DFT results

Crystal & Symmetry & Case & Method & Remark & Result \\
\hline
hexagonal gallium nitride & - & nitrogen self-interstitial neighboring aluminum substituting for gallium, charge +2, spin 1/2, about C1 symmetry, nucleus: Ga with 4 N at 1.94 to 1.96 Å, 3.95 Å from the atom with the most spin & PBEsol on HSE06 geometries & - & ⁶⁹Ga nuclear quadrupole coupling eQV_zz/h 6.05 MHz; spin density integrated over the atom's Voronoi cell 0.000 electrons \\
IGZO & P2/m, no. 10 & nitrogen substituting for oxygen neighboring aluminum substituting for zinc, Ga and Zn ordered in rows, charge +1, spin 1/2, on the O site with 2 Ga and 2 Zn at a mean 2.03 Å, about Cs symmetry, nucleus: Ga with 4 O at 1.87 to 2.17 Å and 1 N at 1.96 Å, 1.96 Å from the atom with the most spin, mean of 2 alike & DD-PBE0 on HSE06 geometries & - & ⁶⁹Ga nuclear quadrupole coupling eQV_zz/h 12.8 MHz; spin density integrated over the atom's Voronoi cell -0.008 electrons \\
β-Ga2O3 & C2/m & N on O's site next to N on O's site, charge +1, spin 1/2, on the O site with 3 Ga at a mean 1.87 Å and the O site with 3 Ga at a mean 1.87 Å, about C2h symmetry, nucleus: Ga with 3 O at 1.82 to 1.87 Å and 1 N at 1.97 Å, 1.97 Å from the atom with the most spin, mean of 4 alike & HSE & this charge is never the stable one & ⁶⁹Ga nuclear quadrupole coupling eQV_zz/h 26.2 MHz; η_EFG 0.72; spin density integrated over the atom's Voronoi cell 0.009 electrons; local p-channel spin population (PAW-sphere projection) 0.004 electrons; d-projected spin magnetization within the atom's PAW sphere 0.006 electrons \\